a-Al2O3 slab with 7.2 surface OH per nm², reaction O-[C3H9Si]* + WCl5 → O-WCl4* + [C3H9Si]Cl at a full inhibitor layer of (dimethylamino)trimethylsilane (bound by SiMe3(NMe2) + H* → SiC3H9* + C2H7N; 2.7 per nm²), less one molecule per cell,, 1.11 nm² of surface per supercell by optB88-vdW//r2SCAN+rVV10 (remark: not checked against measurements; one patch of a glass that a learned potential made; the slab has a lower form) -> transition-state energy (relative to the separated reactants) -0.17 eV, activation barrier (from the adsorbed state) 1.52 eV, reaction energy (from the separated reactants to the adsorbed products) -1.76 eV, reaction energy (from the separated reactants to the separated products) -1.15 eV